Simulation summary

Formula	Symmetry	System	Theory	Remark	Result
w-Al0.83Sc0.17N:In with In at 2.08% of cation sites	-	σ = 0, monodomain, single SQS configuration, Al39Sc8InN48	hybrid DFT (HSE06)	the same calculation in r2SCAN+rVV10 missed its lab check	d33 piezoelectric coefficient 10.1 pm/V; d31 piezoelectric coefficient -3.9 pm/V; d15 piezoelectric coefficient -2.8 pm/V; clamped-film piezoelectric coefficient d33,f along c 6.66 pm/V
pristine α-Al2O3(0001)	-	C atom (in C3H9Si; bonded to 3 H and Si; one of 3 alike) of the adsorbed product of the step SiMe3(NMe2) → SiMe3* + NMe2*, adsorbed at a surface density of 0.73 × 10¹⁴ per cm²	r²SCAN on r²SCAN+rVV10 geometries	the product may have lower forms	Bader effective charge of carbon in the ground state -0.74 e; q_Bader(C) with the core hole (hole charge included) -1.43 e; increase in the adsorbate's Bader electron population with the core hole (an overestimate of the charge transfer) 0.10; initial-state C 1s CLS range over like atoms (max − min) 0.26 eV
Ti:ZrO2 in the antipolar Pbca phase, 6.25 cation% Ti	-	in-plane cell vectors of the polar phase's (111) plane scaled by 0% biaxial strain, own orientation of lowest energy, one special quasi-random Zr30Ti2O64 cell	DFT (LDA)	not checked against measurements	energy relative to the polar o-phase (Pca2_1) film -10.5 meV per formula unit
polar orthorhombic (Pca21) HfO2 with V on 12.5% of the cation sites and compensating vacancies on 3.12% of the cation sites	-	stress-free, one quasi-random Hf27V4O64 cell	DFT (LDA)	not checked against measurements	mean electronic dielectric constant 5.58
non-crystalline In–Ga–Zn oxide with [In]:[Ga]:[Zn] = 5:1:3	-	mean spectrum of 8 random O atoms, quenched, defect-free, sample ID 4, 1 eV broadening applied, energy calibrant: measured ZnO peak	r²SCAN with half a core hole	such values missed their lab check; a learned potential made the glass	leading-edge position of the O K-edge XAS at σ_abs = 0.25 Mb 531.46 eV; E_centroid (O K-edge XAS, 528–548 eV) 538.57 eV; O K-edge XAS peak position (1st of 2 peaks) 534.2 eV; O K-edge NEXAFS peak energy (2nd peak out of 2) 538.3 eV
Cu atom adsorbed on the surface of a freestanding 1T-SnS2 monolayer	-	-	hybrid DFT (HSE06)	not checked against measurements	neutral-state formation energy with face-centred cubic copper as the reference phase 0.79 eV
free pair of neutral fluorine and bismuth atoms	-	for the lowest-energy unrestricted determinant found	scalar-relativistic r²SCAN	-	⟨S²⟩ value at R = 0.25 Å 0.00; ⟨S²⟩ value at R = 0.3 Å 0.00; ⟨S²⟩ value at R = 0.35 Å 1.01; ⟨S²⟩ value at R = 0.4 Å 2.01; ⟨S²⟩ value at R = 0.45 Å 2.01; ⟨S²⟩ value at R = 0.5 Å 2.01
the gas-phase dissociative ionization e⁻ + CoCl(NH2) → CoCl + NH2⁺ + 2 e⁻	-	-	r²SCAN-D4//ωB97X-D3(BJ)	not checked against measurements; an electronic state is unsure	thermochemical threshold Eth(0 K) 14.49 eV
polar Pca2₁ phase of ZrO2 with 6.25 cat.% La and 6.25 cat.% Ta	-	(001) thin film under -2% biaxial strain, one quasirandom Zr28La2Ta2O64 supercell	HSE06 on r²SCAN+rVV10 geometries	not checked against measurements	theoretical band gap (counting any defect levels) 5.21 eV
MgO	Fm-3m	Sn on Mg's site, neutral, 1e20 defects/cm³	HSE06 (partly with r²SCAN force constants) + T-matrix and Boltzmann transport	the same calculation in r2SCAN missed its lab check	average phonon-defect scattering rate at 2 THz due to force-constant changes only 0.30 ns⁻¹; average phonon-defect scattering rate at 3 THz due to force-constant changes only 2.0 ns⁻¹; average phonon-defect scattering rate at 4 THz due to force-constant changes only 9.7 ns⁻¹; average phonon-defect scattering rate at 6 THz due to force-constant changes only 160 ns⁻¹; average phonon-defect scattering rate at 8 THz due to force-constant changes only 150 ns⁻¹; average phonon-defect scattering rate at 12 THz due to force-constant changes only 170 ns⁻¹
non-crystalline In–Ga–Zn oxide with [In]:[Ga]:[Zn] = 1:3:6	-	Ga atom (neighbours O at 1.86, 1.90 and 1.91 Å; H at 1.59 Å; nearest metal Zn at 2.90 Å; 1.59 Å from the defect) at an O vacancy holding two H (charge +2; as one H on metal and a hydroxyl; the missing O was bonded to 1 Ga and 3 Zn; nearest metals Ga at 1.8 Å, Zn at 2.1 Å, Zn at 2.3 Å, Zn at 2.8 Å and Zn at 3.3 Å)	HSE06 on r²SCAN geometries	such values missed their lab check; a learned potential made the glass; the structure isn't a minimum in HSE06	⁷¹Ga QCC (C_Q) -11.4 MHz; ηQ 0.40
non-crystalline In–Ga–Zn oxide with [In]:[Ga]:[Zn] = 10:1:1	-	O atom (bonded to 3 In; 1.61 Å from the defect) at interstitial H (charge -1; as a hydroxyl; nearest metals In at 2.6 Å, In at 2.6 Å, In at 2.8 Å, In at 2.9 Å and In at 3.0 Å)	HSE06 on r²SCAN geometries	such values missed their lab check; a learned potential made the glass; it may ionize in a larger cell; metals trap two of the electrons, and in HSE06 such forms are almost never as stable as charge +1; includes a lasting rearrangement of the glass	C_Q(¹⁷O) 2.62 MHz